Simulation summary

crystal  symmetry  case  theory  volume [A^3/atom]
trigonal Hf₂WS₂Se₄  P3m1, #156  uniaxial strain ε = +2.4% along [11̄00]  r2SCAN+rVV10  23.6